Calculated properties

compound, case, theory, remark, ETS − E(separated reactants) [eV], activation barrier from the adsorbed state [eV], "ΔETS, inhibited minus uninhibited surface, each at its best site [eV]", "reaction energy to the adsorbed products, relative to the separated reactants [eV]"
amorphous Si3N4 with 4.3 NH2 and 4.3 NH per nm², "reaction N-H* + Ru(tmm)(CO)3 → N-Ru(CO)3(tmm·H)* (Ru(tmm)(CO)3 = tricarbonyl(trimethylenemethane)ruthenium) at a full inhibitor layer of pinacolborane (bound by HBpin + H* → BC6H12O2* + H2; 1.7 per nm²), less one molecule per cell,, 1.16 nm² cell", rev-vdW-DF2//r²SCAN+rVV10, not checked against measurements; its edge-sharing tetrahedra may be unusually reactive; one patch of a glass that a learned potential made; the slab has a lower form, 0.41, 1.07, 0.02, -0.03